First-principles data

Within HSE06 hybrid DFT, a chemically disordered alloy of Mg0.9Zn0.1SiAs2 (space group #122) is found to have a bandgap calculated with spin–orbit coupling (SOC) of 1.78 eV and a calculated band-gap bowing of -0.09 eV.

The Cl_O defect in epsilon-molybdic anhydride (site 2e at 0.23 0.25 0.45) was studied in HSE06 hybrid DFT (remark: further charges may be stable), where its donor level (0/+) above Ev equals 2.37 eV and its donor level (0/+) below Ec equals 1.18 eV.

Dy and Mn on each other's sites in Dy6Mn23 (space group Fm-3m) (charge: 0) was studied in r2SCAN meta-GGA, where its formation energy of a close antisite pair equals 1.50 eV.

The O_N defect in lithium barium rhenium nitride LiBa2ReN4 (space group #11) (site 2e at 0.37 0.25 0.03, in the growth that favours it most) was studied in r2SCAN with HSE06 band edges (remark: further charges may be stable), where its formation energy at the VBM for charge state +1 equals -1.44 eV and its formation energy at the VBM for charge state -1 equals 4.31 eV.

Y on Ba's site in Ba(AsF6)F (space group P-1) (in the growth that favours it most) was studied in r2SCAN with HSE06 band edges, where its formation energy with the Fermi level at midgap equals 1.01 eV.

Within r2SCAN+rVV10 with HSE06 band edges, the Se_Mo defect in tungsten molybdenum selenide W2MoSe6 (space group #187) is found to have a donor level (0/+) above Ev of 0.15 eV, a donor level (0/+) below Ec of 1.38 eV, an acceptor level (-/0) above Ev of 0.70 eV, an acceptor level (-/0) below Ec of 0.83 eV, a double acceptor level (2-/-) above Ev of 1.27 eV and a double acceptor level (2-/-) below Ec of 0.26 eV.

F migration by the interstitial mechanism in SiC (3C, charge -1) was studied in RPA+ on HSE06's orbitals (remark: At the lowest form or the saddle a carrier is only weakly bound, and spreads over much of the supercell; At the highest saddle the closed shell isn't the lowest electronic state; r2SCAN's value in the smaller cell, where this and the later corrections are taken, differs from the larger cell's by 0.34 eV; HSE06's gap at that k-point is only 0.24 eV in one structure, and the RPA is unsure at small gaps; HSE06's own value at that k-point differs by 0.45 eV from that with the cell's usual sampling, so the defect's levels disperse or its state differs; The program warned of excitonic_instability and gap_may_close; this method missed its lab check), where its migration barrier in all three dimensions equals 2.93 eV.

Within r2SCAN meta-GGA, the (0001) surface of Y8SiAs4S3 (space group #166) (terminated by SiS3 over 4 Y and, on the other side, terminated by 4 Y over 4 As) is found to have a mean specific surface energy of 2.00 J/m² and an isotropic part of the mean tensile surface stress of 0.0 N/m.

The C_O defect in monoclinic hafnium(IV) oxide was studied in HSE06 hybrid DFT, where its transition level (3+/4+) above Ev equals 2.62 eV, its transition level (3+/4+) below Ec equals 3.07 eV, its transition level (+/3+) above Ev equals 2.87 eV, its transition level (+/3+) below Ec equals 2.82 eV, its transition level (2-/+) above Ev equals 2.97 eV and its transition level (2-/+) below Ec equals 2.72 eV.

Within r2SCAN+rVV10, copper germanium telluride (space group #44) is found to have a volume of 26 Å^3/atom.

Within r2SCAN with HSE06 band edges, the v_Se defect in Ag2AlBSe4 (space group #82) is found to have a transition level (0/2+) above Ev of 0.67 eV, a transition level (0/2+) below Ec of 1.69 eV, an acceptor level (-/0) above Ev of 1.70 eV, an acceptor level (-/0) below Ec of 0.66 eV, a double acceptor level (2-/-) above Ev of 2.27 eV and a double acceptor level (2-/-) below Ec of 0.09 eV.

Within r2SCAN meta-GGA, the (100) surface of intermetallic V3Co (space group #223) (terminated by a half layer of V over V2Co) is found to have a direction-averaged surface stress (tensile positive) of 3.0 N/m.

A neutral Zr vacancy in ZrSi2 (space group Cmcm) (Zr-rich) was studied in r2SCAN meta-GGA, where its defect formation energy without geometry optimisation equals 4.25 eV and its ΔM_net equals 0.0 Bohr magnetons.

Fluorine hopping between interstitial positions in NaFe3Al6Si6O21(BO3)3F (space group #160) (ion charge: -1, path: the easiest) was studied in r2SCAN+U on a learned potential's paths, where its migration barrier equals 1.79 eV.

Within r2SCAN meta-GGA, the (110) surface of intermetallic MnPd4 (space group #87) (terminated by Pd over Mn and, on the other side, terminated by Pd over Pd, Pd and Mn) is found to have a mean specific surface energy of 1.83 J/m² and an isotropic part of the mean tensile surface stress of 1.7 N/m.

Within r2SCAN+rVV10, the (001) surface of indium gallium chloride InGa2Cl7 (space group #33) (terminated by Cl over Cl) is found to have a mean specific surface energy of 0.16 J/m² and an isotropic part of the mean tensile surface stress of 0.1 N/m.

A dilute Ir solute in CsCl-type RuSi (space group Pm-3m) was studied in r2SCAN meta-GGA (remark: it replaces Ru; with a chemical potential of -0.78 eV for the replaced atom), where its enthalpy of solution from the pure element equals -0.19 eV.

The Sn_In defect in yttrium indium fluoride YInF6 (space group #225) was studied in r2SCAN with HSE06 band edges, where its zero-phonon line (ZPL) for hole capture at q = -1 equals 6.01 eV, its Franck–Condon shift for hole capture at charge -1 equals 2.24 eV, its average phonon energy for hole capture in charge state -1 equals 50 meV, its S (Huang–Rhys, lower bound) for h⁺ capture at q = -1 equals 45.1, its classical activation barrier to radiationless hole capture at a centre of charge -1 equals 1.59 eV and its peak emission energy Eem for hole capture at charge -1 (if radiative) equals 3.77 eV.

The (100) surface of intermetallic Ru2CrSn (space group #225) (terminated by CrSn over 2 Ru and, on the other side, terminated by 2 Ru over CrSn) was studied in r2SCAN meta-GGA, where its mean specific surface energy equals 2.66 J/m² and its isotropic part of the mean tensile surface stress equals 1.9 N/m.

Within r2SCAN meta-GGA, the (100) surface of strontium gallium nitride Sr3Ga3N5 (space group #2) (terminated by N over 2 Sr) is found to have a perpendicular relaxation of the outermost nitrogen atoms away from the slab's central plane of -0.04 angstrom.

The dilute limit of Ir doping in Heusler Co2MnSi (space group #225) was studied in r2SCAN meta-GGA (remark: it replaces Co), where its heat of solution ΔH_sol at the solubility limit equals 0.16 eV, its solute relaxation volume equals 6.3 Å³ per solute atom and its μ_solute equals 0.1 Bohr magnetons.

Within r2SCAN meta-GGA, the (001) surface of δ-tungstia (terminated by O over WO2) is found to have an occupied surface-state level above the bulk VBM of 0.18 eV, an E_CBM − ESS (lowest unoccupied surface state) of 0.54 eV and a direction-averaged surface stress (tensile positive) of 1.3 N/m.

The (100) surface of nickel oxide Ni5O8 (space group #12) (terminated by Ni over 4 O) was studied in r2SCAN+U, where its E_surf equals 0.8 J/m².

Within r2SCAN meta-GGA, the (10-11) surface of stumpflite (PtSb) (terminated by a half layer of Pt over Sb) is found to have an E_vac − EF of 4.6 eV.